{"compound": "rock salt AlN with Ca on 16.7% of the cation sites and Si on 16.7% of the cation sites", "system": "stress-free, one quasi-random Al32Ca8Si8N48 cell", "method": "LDA", "remark": "the same calculation in HSE06 missed its lab check", "calculated energy band gap (counting any defect levels) [eV]": 2.69}
{"compound": "Si(100)-(2×1):H with one H on each dimer atom", "system": "etch step (*Si)2(*SiH)SiH + HF(g) + NH3(g) → (*Si)2(*SiH)SiF + H2(g) + NH3(g) (HF replacing H, with NH3 as the proton's relay), simulation cell with a 1.18 nm² cross-section parallel to the surface", "method": "r²SCAN+rVV10", "remark": "not checked against measurements", "pre-reaction coadsorption energy of both molecules, negative when bound [eV]": -0.94, "overall reaction energy, separated reactants to separated products [eV]": -1.02, "E(adsorbed products) − E(separated reactants) [eV]": -1.40, "E_des,total (both gaseous products) [eV]": 0.38}